SrInI₃ (Cmcm, no. 63)
functional: r2SCAN+rVV10
electric field gradient (EFG) Vzz at strontium nuclei: 1.14 ×10²¹ V/m²
asymmetry parameter η of the Sr EFG tensor: 0.05
magnitude of e²qQ/h at the Sr site: 8.38 MHz
highest-frequency Sr NQR line: 1.40 MHz
electric field gradient (EFG) Vzz at indium nuclei: 3.12 ×10²¹ V/m²
asymmetry parameter η of the In EFG tensor: 0.28

Tl2SeBr6 (P21/c)
functional: r2SCAN+rVV10
electric field gradient (EFG) Vzz at thallium nuclei: 4.25 ×10²¹ V/m²
asymmetry parameter η of the Tl EFG tensor: 0.34
electric field gradient (EFG) Vzz at selenium nuclei: 0.49 ×10²¹ V/m²
asymmetry parameter η of the Se EFG tensor: 0.28

NbVCrRu (P4mm, no. 99)
functional: DFT (r2SCAN)
electric field gradient (EFG) Vzz at niobium nuclei: 0.68 ×10²¹ V/m²
asymmetry parameter η of the Nb EFG tensor: 0.00
magnitude of e²qQ/h at the Nb site: 5.27 MHz
highest-frequency Nb NQR line: 0.879 MHz
electric field gradient (EFG) Vzz at vanadium nuclei: -1.07 ×10²¹ V/m²
asymmetry parameter η of the V EFG tensor: 0.00

Sr₂MgIr₂Ga (Ibam, no. 72)
functional: DFT (r2SCAN)
electric field gradient (EFG) Vzz at strontium nuclei: 0.56 ×10²¹ V/m²
asymmetry parameter η of the Sr EFG tensor: 0.06
magnitude of e²qQ/h at the Sr site: 4.14 MHz
highest-frequency Sr NQR line: 0.690 MHz
electric field gradient (EFG) Vzz at magnesium nuclei: 0.26 ×10²¹ V/m²
asymmetry parameter η of the Mg EFG tensor: 0.32

anhydrous carnotite (KUVO₆)
functional: DFT (r2SCAN)
electric field gradient (EFG) Vzz at vanadium nuclei: -1.26 ×10²¹ V/m²
asymmetry parameter η of the V EFG tensor: 0.57
magnitude of e²qQ/h at the V site: 1.59 MHz
highest-frequency V NQR line: 0.329 MHz

ScInO₂Cl₂ (Pmm2, no. 25)
functional: r2SCAN+rVV10
electric field gradient (EFG) Vzz at scandium nuclei: -2.91 ×10²¹ V/m²
asymmetry parameter η of the Sc EFG tensor: 0.91
magnitude of e²qQ/h at the Sc site: 15.5 MHz
highest-frequency Sc NQR line: 3.02 MHz
electric field gradient (EFG) Vzz at indium nuclei: -6.14 ×10²¹ V/m²
asymmetry parameter η of the In EFG tensor: 0.58

MnFeGe (Pnma, no. 62)
functional: DFT (r2SCAN)
electric field gradient (EFG) Vzz at germanium nuclei: -6.19 ×10²¹ V/m²
asymmetry parameter η of the Ge EFG tensor: 0.81
magnitude of e²qQ/h at the Ge site: 29.3 MHz
highest-frequency Ge NQR line: 4.62 MHz

Ba₄TeSeS₂ (P2/m, no. 10)
functional: r2SCAN+rVV10
electric field gradient (EFG) Vzz at tellurium nuclei: 2.01 ×10²¹ V/m²
asymmetry parameter η of the Te EFG tensor: 0.43
electric field gradient (EFG) Vzz at selenium nuclei: 1.87 ×10²¹ V/m²
asymmetry parameter η of the Se EFG tensor: 0.37

CaZn₂Al₆ (P4/mmm, no. 123)
functional: DFT (r2SCAN)
electric field gradient (EFG) Vzz at calcium nuclei: 1.07 ×10²¹ V/m²
asymmetry parameter η of the Ca EFG tensor: 0.00
magnitude of e²qQ/h at the Ca site: 1.05 MHz
highest-frequency Ca NQR line: 0.226 MHz
electric field gradient (EFG) Vzz at zinc nuclei: -3.72 ×10²¹ V/m²
asymmetry parameter η of the Zn EFG tensor: 0.00

Hf₂ZrNi (P4/mmm, no. 123)
functional: DFT (r2SCAN)
electric field gradient (EFG) Vzz at hafnium nuclei: 6.39 ×10²¹ V/m²
asymmetry parameter η of the Hf EFG tensor: 0.00
magnitude of e²qQ/h at the Hf site: 521 MHz
highest-frequency Hf NQR line: 112 MHz
electric field gradient (EFG) Vzz at zirconium nuclei: 1.56 ×10²¹ V/m²
asymmetry parameter η of the Zr EFG tensor: 0.00

MgV(CO3)2 (R-3)
functional: r2SCAN+U
electric field gradient (EFG) Vzz at magnesium nuclei: -0.37 ×10²¹ V/m²
asymmetry parameter η of the Mg EFG tensor: 0.00
magnitude of e²qQ/h at the Mg site: 1.76 MHz
highest-frequency Mg NQR line: 0.528 MHz
electric field gradient (EFG) Vzz at vanadium nuclei: -0.59 ×10²¹ V/m²
asymmetry parameter η of the V EFG tensor: 0.01

Ca2YSnO (P4/mmm)
functional: DFT (r2SCAN)
electric field gradient (EFG) Vzz at tin nuclei: -1.34 ×10²¹ V/m²
asymmetry parameter η of the Sn EFG tensor: 0.00
electric field gradient (EFG) Vzz at oxygen nuclei: 0.43 ×10²¹ V/m²
asymmetry parameter η of the O EFG tensor: 0.00
magnitude of e²qQ/h at the O site: 0.268 MHz
highest-frequency O NQR line: 0.080 MHz

Sr₂Pd₆GeSb (C2/m, no. 12)
functional: DFT (r2SCAN)
electric field gradient (EFG) Vzz at strontium nuclei: 1.30 ×10²¹ V/m²
asymmetry parameter η of the Sr EFG tensor: 0.27
magnitude of e²qQ/h at the Sr site: 9.57 MHz
highest-frequency Sr NQR line: 1.59 MHz
electric field gradient (EFG) Vzz at germanium nuclei: -12.5 ×10²¹ V/m²
asymmetry parameter η of the Ge EFG tensor: 0.44

MgSc₅Se₈ (F-43m, no. 216)
functional: r2SCAN+rVV10
electric field gradient (EFG) Vzz at magnesium nuclei: 0.00 ×10²¹ V/m²

Zr₂ON₂ (C2/m, no. 12)
functional: DFT (r2SCAN)
electric field gradient (EFG) Vzz at oxygen nuclei: 1.25 ×10²¹ V/m²
asymmetry parameter η of the O EFG tensor: 0.85
magnitude of e²qQ/h at the O site: 0.771 MHz
highest-frequency O NQR line: 0.209 MHz

Y₂MnAl₃ (P6₃/mmc, no. 194)
functional: DFT (r2SCAN)
electric field gradient (EFG) Vzz at aluminum nuclei: -1.62 ×10²¹ V/m²
asymmetry parameter η of the Al EFG tensor: 0.45
magnitude of e²qQ/h at the Al site: 5.75 MHz
highest-frequency Al NQR line: 1.66 MHz